Calculated properties

HSEsol gives ordered Sc0.4Ga0.4Al0.2N [I-4m2] a calculated electronic band gap of 3.4 eV.

PBE0@PBE gives GeSiO4 [C2] a calculated electronic band gap of 7.0 eV.

WC predicts that Pb2ZrNbO6 [P4/mmm] (+3% uniaxial strain along [110]) has a calculated electronic band gap of 0.0 eV.

PBE0@PBE predicts that ordered Ge0.5Sn0.5O2 [F-43m] has a calculated electronic band gap of 4.7 eV.

GGA-PBEsol predicts that a free-standing 2D crystal of ordered SbBrCl0.5I1.5 has a calculated electronic band gap of 2.3 eV.

HSE gives ordered GaSb0.25As0.75 [P-43m] a calculated electronic band gap of 0.8 eV. As measured, GaSb0.25As0.75 (alloy, F-43m) has a band gap of 1.08 eV (film, 300 K, photoemission).

PBE+D3(BJ) predicts that SiSbCl [Ima2] (at 1 GPa) has a calculated electronic band gap of 0.0 eV.

PBE0@PBE predicts that LaYGa2O6 [P4/mmm] (at 6 GPa) has a calculated electronic band gap of 5.6 eV.